Calculated properties

| crystal | system | functional | remark | result |
|---|---|---|---|---|
| clean TiN (100) facet | reaction Mo(cht)(CO)3 → Mo(cht)(CO)2* + CO* (Mo(cht)(CO)3 = tricarbonyl(cycloheptatriene)molybdenum) at a full inhibitor layer of 3-hexyne (bound by hexyne → C6H9* + ½ H2; 2.8 per nm²), A = 1.78 nm² per cell | r2SCAN+rVV10 | not checked against measurements | energy of the adsorbed products relative to the separated reactants 0.84 eV |
| amorphous HfO2 with 6.7 OH per nm² | reaction O-H* + Y(MeCp)3 → O-Y(MeCp)2* + MeCpH (Y(MeCp)3 = tris(methylcyclopentadienyl)yttrium) at a full inhibitor layer of butanethiol (bound by BuSH + OH* → C4H9S* + H2O; 3.3 per nm²), 1.19 nm² cell, gas at 10 Pa | transition-state theory on optB88-vdW//r2SCAN+rVV10 | not checked against measurements; a spectator ligand has slipped on or left its metal; a surface atom is drawn up, over an unknown barrier; an unconfirmed saddle; crowded by its periodic images; one patch of a glass that a learned potential made; the separated products may be too high; with estimated vibrations | lg(r$_{net}$ / s⁻¹) per site, competing pathways excluded, T = 150 °C -12.1; lg(r$_{net}$ / s⁻¹) per site, competing pathways excluded, T = 250 °C -10.3; lg(r$_{net}$ / s⁻¹) per site, competing pathways excluded, T = 350 °C -9.2 |